DFT results

formula, case, method, remark, result
O(2×2)/Ru(0001) surface with hcp-site O at 1/4 ML coverage, "C atom (bonded to 3 H and C) of intact adsorbed EtI, adsorbed at a surface density of 0.99 × 10¹⁴ per cm²", RPBE ΔSCF on r2SCAN+rVV10 geometries, not checked against measurements, "core-level C 1s binding-energy shift (relative to C bonded to 3 H and C in gaseous EtI, after adding the adsorbate-free surface's work function) -1.19 eV"
amorphous ternary oxide containing indium and gallium in a mole ratio of 1 to 5, "O atom (neighbours Ga at 1.93 Å (which has 4 O), Ga at 2.17 Å (6 O), In at 2.19 Å (6 O), In at 2.36 Å (6 O); 2.62 Å from the defect) at an O vacancy holding two H (charge +1; as H2; the missing O was bonded to 3 Ga; nearest metals Ga at 2.2 Å, Ga at 2.2 Å, Ga at 2.5 Å, In at 3.5 Å and Ga at 3.7 Å)", HSE06 on r2SCAN geometries, a learned potential made the glass; it may ionize in a larger cell; this form is never the stable one in HSE06, s contribution to the local spin moment in the PAW sphere 0.005 electrons; p-electron spin moment of the atom within its PAW sphere 0.040 electrons
reaction Rh(chd)* + O* → Rh* + cyclo[CH(O)CHCH2CH2CHCH]* on Rh(211), "chd: 1,3-cyclohexadiene", rev-vdW-DF2, this method puts whole depositions too far uphill, ΔE of reaction with adsorbates at infinite separation 1.35 eV
"shorted PbTiO3 FeCAP (P4mm phase, (001) orientation) with SrO-terminated SrRuO3(001) on both sides", "17 cation planes thick, ending in TiO2, cubic perovskite SrRuO3 strained to fit the film, abrupt single-domain model, with Zr in place of all the outermost cations at its top interface, at the top electrode", LDA on r2SCAN+rVV10 geometries, "the same calculation in r2SCAN+rVV10 missed its lab check; sensitive to spin; a band edge is near the Fermi level in r2SCAN+rVV10, so carriers may spill into the film; carriers spilled into the film in r2SCAN+rVV10, so barriers and fields reflect a pinned band edge, not the interface; includes any change in the interface's bonding", change in electron Schottky barrier height on polarization reversal (P away from minus toward the electrode) 0.76 eV